Calculated properties

formula, case, functional, remark, formation energy (charge 0) [eV]
V_O defect in the interface region of a-La₂O₃ on a-SiO₂, "1.8 Å into the amorphous La2O3 from interface 1, at a site bonded to 4 La, Fermi level at the VBM of amorphous La2O3, against O2 molecules", HSE, one site in one model; not checked against measurements, 6.39